According to optB88-vdW//rev-vdW-DF2, the loss of one H atom from adsorbed H₂O to the Mo(110) surface, leaving OH* and H*, at a N(CH₃)₂ precoverage of 4.5 per nm² (lateral cell area: 1.12 nm²) (remark: the same calculation in rev-vdW-DF2 missed its lab check on clean surfaces' barriers; the layer rearranges into a higher form than its reference, and a lower one may exist; any barrier to entering the layer is left out) has a transition-state energy relative to the gas-phase reactant of 0.09 eV.